Crystal & Symmetry & Method & Remark & Result \\
\hline
ordered Hg$_{0.8}$Zn$_{0.2}$Te & R3m & r²SCAN+rVV10 & without spin-orbit coupling & calculated energy band gap 0.00 eV \\
MnP-type PdSi & - & DFT-r2SCAN & - & root-mean-square Fermi speed ⟨v_F²⟩^(1/2) 8.15 10⁵ m/s; plasma energy along the a direction 6.02 eV; b-axis plasma frequency 5.25 eV; c-axis plasma frequency 4.98 eV \\
LaTb$_4$S$_6$ & Cmcm & DFT-r2SCAN & 4f moments left out & net spin moment 0.00 μB per atom \\
LaSiBO5 & P3121 & DFT-r2SCAN & - & mass density 4.67 g/cm3; energy above the lowest-energy combination of other phases -22 meV atom⁻¹; cohesive energy per atom 6.84 eV atom⁻¹ \\